r2SCAN+rVV10 run on Bi7Ge8NbTe20 (#8), (001) surface plane finished: surface energy σ = 0.16 J/m²
r2SCAN run on ScW2 (#227), (111) surface plane finished: surface energy σ = 2.60 J/m²
r2SCAN run on HfNb5C4 (#12), (001) surface plane finished: surface energy σ = 2.75 J/m²
PBEsol run on Ca3Au3In (#62), (201) surface plane finished: surface energy σ = 0.86 J/m²
r2SCAN+rVV10 run on Cu2GeSeS2 (#44), (112) surface plane finished: surface energy σ = 0.63 J/m²
r2SCAN+rVV10 run on Sc2SnTe (#63), (010) surface plane finished: surface energy σ = 0.45 J/m²
r2SCAN run on InAsO3 (#160), (12-32) surface plane finished: surface energy σ = 0.84 J/m²
r2SCAN run on YAlC (#63), (021) surface plane finished: surface energy σ = 1.56 J/m²
r2SCAN+rVV10 run on orthorhombic lanthanum yttrium oxide (#62), (121) surface plane finished: surface energy σ = 1.32 J/m²
r2SCAN+rVV10 run on NiOsSb6 (#12), (100) surface plane, spin-unpolarized finished: surface energy σ = 1.05 J/m²
r2SCAN run on K2HfO3 (#193), (0001) surface plane finished: surface energy σ = 0.71 J/m²
r2SCAN run on Tb2PdAg (P4/mmm), (001) surface finished: surface energy σ = 1.15 J/m²
r2SCAN+rVV10 run on Ag2CdSnSe4 (#6), (10-2) surface plane (remark: perhaps lowered by a distortion) finished: surface energy σ = 0.37 J/m²
r2SCAN run on Zr8ON2 (#12), (100) surface plane finished: surface energy σ = 1.88 J/m²
r2SCAN+rVV10 run on digallium pentatelluride (#12), (20-1) surface plane finished: surface energy σ = 0.15 J/m²
r2SCAN+rVV10 run on MnCd12As23 (#1), (010) surface plane finished: surface energy σ = 0.60 J/m²
r2SCAN run on Mn2Ir (#65), (151) surface plane finished: surface energy σ = 2.35 J/m²
r2SCAN run on Y2CdIn (#225), (100) surface plane finished: surface energy σ = 1.27 J/m²
r2SCAN run on Ta6Nb (R-3), (14-50) surface finished: surface energy σ = 2.53 J/m²
r2SCAN run on Sr3AlSb3 (Cmce), (100) surface finished: surface energy σ = 0.39 J/m²
r2SCAN+rVV10 run on Ni8GaAs2 (#71), (123) surface plane, spin-unpolarized finished: surface energy σ = 1.80 J/m²
r2SCAN run on NdNiSb (#216), (210) surface plane, spin-unpolarized finished: surface energy σ = 1.24 J/m²
r2SCAN run on Hf2CuAl3 (#166), (01-12) surface plane finished: surface energy σ = 2.07 J/m²
r2SCAN run on TiCoNi2 (#38), (100) surface plane finished: surface energy σ = 2.37 J/m²